HSE06 gives the tetragonal Y₂NBi (100) surface (space group P4/nmm, No. 129) (9.0 Å thin film) an EA of 2.71 eV.
N12 gives the trigonal TlGeSbBr₆ (112̄0) surface (space group P312, No. 149) (3.6 Å thin film) an EA of 4.01 eV.
r2SCAN predicts that the (110) surface of Ba4P2O (space group Cmce) (9.7 Å film) has an EA of 1.31 eV.
rev-vdW-DF2 gives a 2D sheet of monoclinic In₂Ga₂S₃Se (space group Cm, No. 8) (2-layer-thick film) (remark: doubtful) an EA of 4.92 eV.
WC gives the rhombohedral Ga₂NAs (112̄0) surface (space group R3m, No. 160) (3.6 Å thin film) an EA of 3.17 eV.
r2SCAN+rVV10 predicts that a sheet of ZrSnS2Se2 (space group C2/m) (2 layers) has an EA of 6.19 eV.
TASK gives the trigonal LiLuSTe (112̄0) surface (space group P3m1, No. 156) (10.2 Å thin film) an EA of 2.15 eV.
PBEsol predicts that the monoclinic Bi₃InS₆ (010) surface (space group P2₁/m, No. 11) (4.0 Å thin film) has an EA of 4.19 eV.